* Sc17NbMo3O36 [P1]: r2SCAN meta-GGA calculated energy gap 0.45 eV
* Sr7CdTi6Ir2O24 [P2]: HSE06 hybrid DFT calculated energy gap 1.51 eV
* Fe5GaAl4 [P4/mmm]: r2SCAN meta-GGA calculated energy gap 0.00 eV
* Zn5SeS4 [I-4m2]: DD-RSH-CAM with spin-orbit coupling calculated energy gap 3.68 eV
* Cu8Ga7BO16 [P1]: DD-r²SCANH with spin-orbit coupling calculated energy gap 1.95 eV
* La24Al7SbO48 [Cm]: HSE06 hybrid DFT calculated energy gap 3.47 eV
* scandium indium aluminum antimonide ScIn3Al8Sb12 [P1]: HSEsol calculated energy gap 1.67 eV
* Ge2SiS6 [Ibam]: HSE06 hybrid DFT calculated energy gap 2.75 eV
* HgCd2Se2S [P3m1]: HSE06 hybrid DFT calculated energy gap 0.79 eV
* GaNbO4 [C2/m]: r²SCANh calculated energy gap 4.94 eV
* intermetallic BaAuSn3 [I4mm]: r2SCAN meta-GGA calculated energy gap 0.00 eV
* calcium gallium nitride Ca3GaN3 [P63/m]: r²SCAN+rVV10 calculated energy gap 1.26 eV